MnPd2Ga intermetallic [I4/mmm]
functional: DFT-LDA
magnetic moment: 1.0 μ_B/atom